Relaxed structures from a DFT study of interstitial Ag at the Cd core of the Frank partial of interstitial type in CdTe (F-43m)

They can include metastable forms and reference structures, such as a clean host or a free molecule. Learned potentials proposed many of the starting structures, and made any amorphous part.

The defect in the dipole's cell (AgCd312Te312, charge +1), relaxed in r2SCAN:
625
Lattice="24.1519 -24.6526 0.0031 23.9229 24.6526 -0.1369 0 0 18.5481" pbc="T T T"
Cd 25.352 0.465 -0.051
Cd 41.629 2.306 -0.076
Te 25.32 3.318 -0.059
Te 33.527 3.3 -0.074
Cd 28.039 4.238 -0.068
Te 19.875 7.144 -0.062
Te 28.058 7.093 -0.091
Cd 22.598 8.018 -0.077
Te 22.685 10.87 -0.093
Te 14.646 11.652 -0.053
Cd 17.423 12.202 -0.072
Te 17.392 15.035 -0.092
Te 27.939 -15.609 -0.029
Cd 30.629 -14.757 -0.024
Te 14.691 -12.522 0.008
Te 30.641 -11.939 -0.03
Te 22.646 -11.819 -0.028
Cd 17.259 -11.25 -0.012
Cd 33.41 -11.342 -0.03
Cd 25.315 -10.845 -0.033
Te 33.367 -8.486 -0.037
Te 17.368 -8.405 -0.01
Cd 12.064 -8.164 0.021
Te 25.35 -8.004 -0.034
Cd 36.141 -7.939 -0.03
Cd 19.944 -7.158 -0.027
Cd 28.052 -7.107 -0.035
Te 12.236 -5.337 0.048
Cd 6.773 -5.099 0.012
Te 36.076 -5.052 0.019
Te 19.975 -4.297 -0.026
Te 28.111 -4.255 -0.037
Cd 30.848 -3.429 -0.033
Cd 22.649 -3.301 -0.036
Te 6.721 -2.281 -0.003
Te 30.871 -0.539 -0.003
Te 22.633 -0.443 -0.045
Cd 17.066 0.317 -0.033
Cd 33.602 0.311 0.021
Te 17.028 3.332 0.018
Cd 19.755 4.26 -0.038
Te 11.868 8.565 0.023
Cd 14.707 8.781 -0.032
Cd 11.836 5.807 0.295
Cd 37.66 2.091 0.692
Te 8.086 1.56 2.005
Cd 40.4 -1.344 2.124
Cd 13.679 -1.027 2.09
Cd 45.543 2.405 2.129
Te 40.225 -5.777 2.202
Cd 42.98 -5.125 2.184
Te 16.017 -4.676 2.236
Te 43.037 -2.309 2.153
Cd 8.071 -1.238 2.224
Te 40.228 1.446 2.23
Cd 5.382 2.396 2.174
Te 12.873 4.118 2.234
Cd 32.127 4.308 2.237
Te 37.403 4.566 2.187
Cd 40.011 5.816 2.163
Te 23.971 7.083 2.242
Te 32.11 7.197 2.209
Cd 26.674 8.023 2.225
Cd 34.568 8.689 2.186
Te 26.739 10.872 2.21
Te 18.653 11.085 2.244
Te 34.701 11.529 2.188
Cd 21.383 11.869 2.228
Cd 29.403 11.899 2.195
Te 21.421 14.707 2.205
Te 29.467 14.751 2.185
Cd 24.112 15.606 2.196
Cd 32.053 15.962 2.177
Cd 16.093 16.052 2.225
Te 24.116 18.439 2.173
Cd 26.77 19.417 2.177
Cd 24.135 23.226 2.156
Te 24.238 -23.255 2.269
Te 21.411 -19.436 2.295
Cd 24.038 -18.412 2.29
Te 16.016 -16.038 2.32
Te 31.935 -15.747 2.282
Te 23.978 -15.588 2.29
Cd 18.628 -14.888 2.302
Cd 26.637 -14.623 2.284
Te 34.697 -12.348 2.31
Te 18.663 -12.059 2.303
Te 26.649 -11.794 2.287
Cd 13.301 -11.748 2.335
Cd 21.277 -10.919 2.291
Cd 29.35 -10.919 2.286
Te 37.44 -9.052 2.271
Te 21.318 -8.073 2.29
Te 29.386 -8.081 2.283
Cd 15.954 -7.532 2.278
Cd 32.139 -7.344 2.278
Cd 23.987 -7.078 2.285
Te 8.236 -5.861 2.301
Te 32.176 -4.468 2.279
Te 24.032 -4.228 2.279
Cd 34.938 -3.713 2.334
Cd 18.571 -3.391 2.295
Cd 26.736 -3.316 2.279
Te 2.848 -2.4 2.316
Te 18.518 -0.505 2.291
Te 26.74 -0.461 2.277
Cd 29.451 0.443 2.288
Cd 21.22 0.478 2.272
Te 21.175 3.339 2.279
Te 29.442 3.307 2.256
Cd 23.911 4.231 2.263
Cd 15.66 4.596 2.261
Te 5.06 5.209 2.267
Cd 7.707 6.097 2.275
Te 15.85 7.516 2.274
Cd 18.603 8.225 2.257
Cd 13.353 12.734 2.267
Te 13.439 -8.911 2.359
Cd 10.81 -4.597 2.36
Te 35.072 -0.779 2.365
Cd 10.548 9.479 2.374
Te 10.884 -1.759 2.454
Ag 37.832 2.273 3.787
Cd 11.791 5.477 4.443
Cd 25.529 -22.237 4.549
Cd 38.909 -4.836 4.539
Te 38.998 -2.03 4.476
Cd 44.387 -1.421 4.453
Cd 33.491 0.376 4.469
Te 4.023 1.442 4.48
Te 44.329 1.392 4.451
Cd 41.697 2.309 4.484
Cd 8.981 2.364 4.534
Te 41.408 5.096 4.487
Te 28.05 7.098 4.547
Te 35.982 7.887 4.489
Cd 30.718 8.124 4.525
Cd 38.498 9.28 4.514
Te 22.692 10.869 4.544
Te 30.771 10.993 4.516
Cd 25.384 11.802 4.529
Cd 33.299 12.343 4.499
Te 25.44 14.646 4.511
Te 17.38 15.004 4.537
Cd 28.102 15.644 4.504
Cd 20.126 15.706 4.52
Te 20.136 18.528 4.485
Te 28.12 18.484 4.485
Cd 22.822 19.414 4.493
Te 22.861 22.245 4.469
Te 25.315 -19.413 4.601
Cd 20.108 -18.507 4.617
Cd 27.953 -18.439 4.592
Te 20.022 -15.7 4.621
Te 27.933 -15.619 4.597
Cd 30.618 -14.764 4.581
Cd 22.655 -14.645 4.611
Te 14.707 -12.534 4.642
Te 30.635 -11.945 4.601
Te 22.644 -11.815 4.612
Cd 33.396 -11.318 4.625
Cd 17.259 -11.227 4.613
Cd 25.315 -10.845 4.606
Te 9.513 -9.474 4.643
Te 33.362 -8.474 4.603
Te 17.349 -8.381 4.597
Te 25.348 -8.005 4.605
Cd 36.145 -7.972 4.588
Cd 19.94 -7.171 4.609
Cd 28.05 -7.111 4.601
Cd 6.811 -5.074 4.599
Te 36.087 -5.089 4.59
Te 19.982 -4.31 4.596
Te 28.102 -4.259 4.601
Cd 14.701 -3.927 4.627
Cd 30.842 -3.455 4.59
Cd 22.653 -3.303 4.596
Te 6.847 -2.243 4.566
Cd 4.163 -1.377 4.604
Te 30.823 -0.556 4.614
Te 22.634 -0.446 4.588
Cd 17.115 0.416 4.617
Cd 25.348 0.467 4.598
Te 25.32 3.319 4.584
Te 33.539 3.327 4.557
Te 16.982 3.372 4.58
Cd 28.035 4.244 4.571
Cd 19.736 4.26 4.589
Cd 35.859 5.019 4.59
Te 8.984 5.17 4.599
Te 19.875 7.143 4.577
Cd 22.6 8.016 4.563
Te 11.85 8.322 4.626
Cd 14.657 8.743 4.578
Te 14.609 11.61 4.589
Cd 17.388 12.168 4.557
Cd 12.038 -8.109 4.673
Te 12.148 -5.276 4.748
Te 14.597 -1.069 4.677
Cd 36.893 -0.099 4.726
Te 11.724 1.767 4.934
Cd 11.561 -1.093 5.08
Cd 37.789 1.899 6.577
Cd 40.526 -1.397 6.749
Te 40.257 -5.813 6.831
Cd 43.016 -5.168 6.821
Te 43.138 -2.359 6.789
Te 7.688 1.398 6.8
Cd 45.578 2.391 6.765
Cd 40.041 5.815 6.833
Te 32.108 7.2 6.843
Cd 34.56 8.701 6.784
Te 34.695 11.54 6.813
Cd 29.401 11.899 6.836
Te 21.422 14.704 6.837
Te 29.46 14.75 6.827
Cd 24.116 15.602 6.828
Cd 32.037 15.976 6.823
Te 24.133 18.436 6.804
Cd 26.79 19.421 6.801
Cd 24.161 23.244 6.765
Te 24.298 -23.236 6.89
Te 21.409 -19.45 6.933
Te 29.217 -19.397 6.923
Cd 24.032 -18.424 6.918
Te 31.918 -15.705 6.914
Te 23.979 -15.6 6.926
Cd 18.632 -14.864 6.937
Cd 26.641 -14.645 6.922
Te 34.701 -12.392 6.922
Te 18.66 -12.037 6.936
Te 26.637 -11.814 6.925
Cd 29.337 -10.953 6.923
Cd 21.28 -10.911 6.933
Te 37.433 -9.052 6.911
Te 21.318 -8.065 6.93
Te 29.357 -8.115 6.921
Cd 15.982 -7.593 6.944
Cd 32.103 -7.393 6.926
Cd 23.989 -7.069 6.923
Te 16.1 -4.743 6.929
Te 32.121 -4.525 6.917
Te 24.032 -4.22 6.921
Cd 34.912 -3.96 6.937
Cd 18.615 -3.375 6.915
Cd 26.738 -3.309 6.922
Te 2.878 -2.392 6.904
Te 34.82 -1.001 6.891
Te 18.557 -0.497 6.916
Te 26.754 -0.453 6.922
Cd 21.244 0.485 6.907
Cd 29.471 0.453 6.943
Te 40.56 1.399 6.871
Cd 5.085 2.446 6.88
Te 21.167 3.346 6.909
Te 29.443 3.312 6.893
Cd 23.903 4.236 6.9
Cd 32.127 4.308 6.872
Te 37.432 4.653 6.908
Cd 7.726 6.155 6.907
Te 23.973 7.086 6.882
Te 15.825 7.5 6.912
Cd 26.675 8.026 6.868
Cd 18.597 8.221 6.894
Cd 10.55 9.416 6.916
Te 26.737 10.873 6.85
Te 18.645 11.079 6.876
Cd 21.379 11.865 6.859
Cd 13.347 12.735 6.911
Cd 16.092 16.018 6.858
Te 16.034 -16.033 6.966
Cd 13.3 -11.756 6.952
Te 13.448 -8.925 6.97
Te 8.175 -5.848 6.951
Cd 8.091 -1.415 6.953
Cd 15.919 4.548 6.971
Cd 10.704 -4.52 7.083
Te 12.99 4.728 7.098
Te 10.766 -1.75 7.598
Te 12.026 2.145 7.641
Cd 36.96 -0.168 8.63
Te 14.547 -0.903 8.82
Cd 9.226 2.524 8.806
Te 39.032 -2.066 9.048
Cd 38.912 -4.872 9.138
Cd 44.444 -1.421 9.096
Te 44.389 1.388 9.114
Te 41.437 5.064 9.147
Te 35.948 8.009 9.138
Cd 38.502 9.32 9.14
Cd 33.305 12.334 9.137
Cd 28.089 15.632 9.146
Te 20.159 18.528 9.139
Te 28.087 18.469 9.134
Cd 22.845 19.416 9.125
Te 22.917 22.245 9.094
Te 25.3 -19.403 9.245
Cd 27.938 -18.431 9.244
Te 27.938 -15.613 9.247
Cd 22.658 -14.649 9.246
Te 30.637 -11.945 9.245
Te 22.649 -11.818 9.248
Cd 33.406 -11.353 9.245
Cd 25.318 -10.841 9.243
Te 33.365 -8.497 9.239
Te 25.352 -8.001 9.241
Cd 36.144 -7.982 9.244
Cd 28.054 -7.101 9.24
Te 28.12 -4.248 9.238
Cd 14.674 -3.747 9.157
Cd 30.861 -3.434 9.24
Cd 22.651 -3.299 9.243
Te 30.892 -0.536 9.247
Te 22.633 -0.441 9.237
Cd 17.064 0.319 9.244
Cd 33.573 0.44 9.218
Cd 25.352 0.468 9.243
Te 3.948 1.428 9.23
Te 25.319 3.321 9.22
Te 33.582 3.371 9.178
Cd 28.036 4.244 9.213
Cd 19.754 4.261 9.239
Cd 35.863 5.188 9.227
Te 9.065 5.264 9.217
Te 19.875 7.145 9.213
Te 28.054 7.099 9.187
Cd 22.598 8.019 9.199
Cd 30.724 8.123 9.167
Cd 14.705 8.777 9.243
Te 22.685 10.871 9.181
Te 30.773 10.992 9.155
Te 14.645 11.648 9.225
Cd 25.378 11.798 9.169
Cd 17.423 12.19 9.201
Te 25.427 14.641 9.152
Te 17.398 15.021 9.178
Cd 20.147 15.709 9.161
Cd 25.47 -22.225 9.251
Cd 20.119 -18.506 9.261
Te 20.024 -15.699 9.252
Cd 30.628 -14.763 9.251
Te 14.694 -12.501 9.283
Cd 17.265 -11.242 9.266
Te 9.517 -9.48 9.272
Te 17.37 -8.399 9.265
Cd 12.061 -8.155 9.296
Cd 19.947 -7.154 9.25
Te 12.233 -5.329 9.324
Cd 6.776 -5.104 9.286
Te 36.092 -5.096 9.27
Te 19.977 -4.294 9.25
Te 6.726 -2.284 9.272
Cd 4.066 -1.392 9.257
Cd 41.757 2.272 9.261
Te 17.027 3.333 9.294
Te 11.866 8.561 9.297
Cd 11.833 5.803 9.568
Cd 37.834 2.054 9.939
Te 8.085 1.558 11.284
Te 43.124 -2.342 11.399
Cd 40.51 -1.384 11.353
Cd 13.676 -1.026 11.367
Te 40.244 1.399 11.448
Te 37.413 4.42 11.443
Cd 39.929 5.77 11.413
Cd 24.148 23.224 11.434
Te 40.245 -5.801 11.465
Cd 43 -5.153 11.453
Te 16.017 -4.672 11.51
Cd 8.067 -1.239 11.502
Te 35.044 -0.804 11.499
Cd 5.382 2.394 11.457
Cd 45.564 2.408 11.453
Te 29.456 3.308 11.525
Te 12.872 4.117 11.509
Cd 23.911 4.234 11.542
Cd 32.145 4.297 11.502
Cd 15.659 4.597 11.537
Te 5.06 5.207 11.545
Te 23.971 7.086 11.519
Te 32.112 7.195 11.483
Cd 26.674 8.026 11.506
Cd 18.602 8.224 11.533
Cd 34.544 8.73 11.474
Te 26.739 10.874 11.488
Te 18.653 11.083 11.521
Te 34.689 11.564 11.472
Cd 21.383 11.867 11.504
Cd 29.404 11.9 11.476
Cd 13.353 12.733 11.547
Te 21.422 14.704 11.484
Te 29.466 14.752 11.464
Cd 24.113 15.604 11.473
Cd 16.098 16.031 11.496
Cd 32.053 15.962 11.461
Te 24.118 18.437 11.456
Cd 26.773 19.415 11.454
Te 24.254 -23.258 11.565
Te 21.418 -19.436 11.583
Cd 24.043 -18.411 11.572
Te 16.017 -16.071 11.578
Te 31.934 -15.748 11.557
Te 23.981 -15.587 11.568
Cd 18.619 -14.902 11.573
Cd 26.639 -14.62 11.56
Te 34.697 -12.349 11.587
Te 18.666 -12.069 11.576
Te 26.651 -11.791 11.562
Cd 13.299 -11.735 11.609
Cd 21.277 -10.921 11.566
Cd 29.352 -10.915 11.56
Te 37.441 -9.052 11.559
Te 13.437 -8.9 11.635
Te 21.323 -8.074 11.564
Te 29.389 -8.077 11.557
Cd 15.954 -7.528 11.553
Cd 32.141 -7.341 11.551
Cd 23.992 -7.074 11.561
Te 8.234 -5.86 11.58
Cd 10.808 -4.596 11.638
Te 32.188 -4.462 11.554
Te 24.043 -4.223 11.554
Cd 34.967 -3.778 11.578
Cd 18.572 -3.388 11.57
Cd 26.747 -3.308 11.557
Te 2.861 -2.402 11.594
Te 18.519 -0.503 11.568
Te 26.78 -0.452 11.552
Cd 29.504 0.444 11.574
Cd 21.221 0.48 11.552
Te 21.176 3.341 11.555
Cd 7.707 6.096 11.55
Te 15.849 7.516 11.55
Cd 10.548 9.479 11.648
Te 10.882 -1.758 11.733
Cd 37.12 0.073 13.346
Te 39.054 -2.044 13.668
Cd 44.398 -1.411 13.727
Te 44.254 1.397 13.723
Te 41.381 5.092 13.737
Cd 11.792 5.479 13.717
Te 35.992 7.884 13.736
Te 22.869 22.248 13.745
Cd 38.923 -4.84 13.786
Te 6.842 -2.243 13.847
Cd 33.657 0.379 13.836
Te 4.023 1.442 13.766
Cd 41.601 2.3 13.78
Cd 8.986 2.365 13.81
Te 33.562 3.327 13.822
Cd 28.046 4.24 13.844
Cd 35.883 5.026 13.795
Te 28.056 7.095 13.822
Cd 22.599 8.019 13.839
Cd 30.726 8.115 13.804
Cd 38.506 9.283 13.759
Te 22.691 10.872 13.822
Te 30.773 10.986 13.795
Cd 25.383 11.805 13.807
Cd 17.389 12.168 13.835
Cd 33.298 12.342 13.798
Te 25.438 14.648 13.791
Te 17.379 15.004 13.818
Cd 28.101 15.646 13.783
Cd 20.126 15.704 13.799
Te 20.134 18.526 13.773
Te 28.117 18.486 13.766
Cd 22.818 19.418 13.771
Cd 25.529 -22.238 13.85
Te 25.32 -19.413 13.882
Cd 20.083 -18.517 13.893
Cd 27.956 -18.436 13.869
Te 20.016 -15.707 13.894
Te 27.936 -15.615 13.872
Cd 30.621 -14.757 13.856
Cd 22.648 -14.647 13.885
Te 14.71 -12.533 13.908
Te 30.64 -11.938 13.875
Te 22.645 -11.816 13.887
Cd 33.4 -11.305 13.899
Cd 17.263 -11.227 13.882
Cd 25.316 -10.841 13.882
Te 9.512 -9.474 13.929
Te 33.367 -8.46 13.878
Te 17.352 -8.381 13.869
Te 25.356 -8 13.879
Cd 36.147 -7.939 13.871
Cd 19.943 -7.17 13.882
Cd 28.059 -7.1 13.877
Cd 6.808 -5.073 13.878
Te 36.095 -5.053 13.889
Te 19.987 -4.308 13.869
Te 28.124 -4.247 13.874
Cd 14.701 -3.928 13.902
Cd 30.863 -3.424 13.872
Cd 22.658 -3.299 13.869
Cd 4.158 -1.377 13.89
Te 30.928 -0.533 13.877
Te 22.649 -0.443 13.86
Cd 17.113 0.416 13.892
Cd 25.369 0.465 13.869
Te 25.328 3.318 13.856
Te 16.982 3.373 13.855
Cd 19.736 4.262 13.865
Te 8.986 5.17 13.874
Te 19.875 7.145 13.854
Te 11.851 8.324 13.901
Cd 14.658 8.746 13.854
Te 14.609 11.613 13.869
Cd 12.037 -8.109 13.953
Te 12.147 -5.276 14.025
Te 14.596 -1.07 13.953
Te 11.729 1.767 14.211
Cd 11.562 -1.092 14.359
Cd 37.719 1.994 15.089
Cd 40.523 -1.373 15.969
Cd 45.516 2.373 16.043
Te 40.241 -5.798 16.107
Cd 42.996 -5.151 16.096
Te 43.131 -2.342 16.053
Te 7.695 1.399 16.076
Te 40.358 1.415 16.124
Cd 32.136 4.285 16.137
Te 37.411 4.567 16.137
Cd 39.987 5.802 16.067
Te 32.122 7.181 16.117
Cd 26.677 8.023 16.141
Cd 34.592 8.658 16.064
Te 26.737 10.871 16.125
Te 34.709 11.503 16.092
Cd 21.378 11.87 16.137
Cd 29.4 11.896 16.111
Te 21.418 14.71 16.12
Te 29.459 14.748 16.103
Cd 24.112 15.609 16.106
Cd 16.088 16.033 16.133
Cd 32.035 15.977 16.106
Te 24.124 18.444 16.087
Cd 26.782 19.425 16.079
Cd 24.14 23.247 16.057
Te 24.25 -23.232 16.169
Te 21.4 -19.458 16.202
Te 29.224 -19.393 16.199
Cd 24.023 -18.426 16.19
Te 16.021 -16.042 16.223
Te 31.921 -15.7 16.188
Te 23.976 -15.6 16.2
Cd 18.621 -14.872 16.206
Cd 26.638 -14.642 16.195
Te 34.702 -12.384 16.196
Te 18.656 -12.042 16.207
Cd 13.304 -11.77 16.223
Te 26.641 -11.811 16.198
Cd 21.276 -10.913 16.206
Cd 29.341 -10.944 16.196
Te 37.428 -9.034 16.191
Te 13.451 -8.937 16.243
Te 21.319 -8.067 16.203
Te 29.367 -8.105 16.195
Cd 15.983 -7.598 16.215
Cd 32.113 -7.365 16.2
Cd 23.991 -7.069 16.196
Te 8.175 -5.848 16.229
Te 16.102 -4.747 16.201
Te 32.139 -4.498 16.196
Te 24.036 -4.219 16.192
Cd 34.924 -3.867 16.238
Cd 18.616 -3.376 16.186
Cd 26.744 -3.307 16.191
Te 2.859 -2.387 16.186
Cd 8.091 -1.415 16.23
Te 34.849 -0.92 16.24
Te 18.559 -0.498 16.187
Te 26.782 -0.452 16.188
Cd 29.517 0.435 16.194
Cd 21.247 0.484 16.175
Cd 5.095 2.451 16.157
Te 21.169 3.345 16.181
Te 29.45 3.3 16.163
Cd 23.906 4.234 16.17
Cd 15.92 4.55 16.245
Cd 7.732 6.161 16.182
Te 23.975 7.085 16.155
Te 15.827 7.502 16.186
Cd 18.597 8.225 16.17
Cd 10.553 9.423 16.19
Te 18.645 11.083 16.155
Cd 13.346 12.751 16.187
Cd 10.705 -4.521 16.36
Te 12.993 4.732 16.373
Te 10.766 -1.752 16.876
Te 12.032 2.148 16.918
Cd 37.093 -0.06 17.769
Te 14.549 -0.907 18.091
Cd 9.234 2.527 18.08
Te 39.061 -2.042 18.297
Cd 38.896 -4.843 18.417
Cd 14.676 -3.751 18.43
Cd 44.382 -1.416 18.398
Te 44.273 1.397 18.382
Cd 35.76 5.071 18.405
Te 41.409 5.098 18.393
Te 35.975 7.907 18.411
Cd 30.729 8.117 18.431
Cd 38.505 9.294 18.407
Te 30.776 10.985 18.426
Cd 25.377 11.799 18.441
Cd 33.314 12.317 18.408
Te 25.426 14.641 18.425
Cd 28.087 15.634 18.419
Cd 20.139 15.727 18.438
Te 20.139 18.549 18.419
Te 28.085 18.471 18.406
Cd 22.827 19.431 18.402
Te 22.867 22.262 18.379
Cd 25.463 -22.223 18.509
Te 25.301 -19.4 18.514
Cd 20.111 -18.506 18.522
Cd 27.939 -18.427 18.516
Te 20.016 -15.698 18.524
Cd 22.651 -14.65 18.518
Te 9.522 -9.496 18.545
Cd 4.061 -1.388 18.532
Te 3.941 1.431 18.498
Te 9.069 5.267 18.491
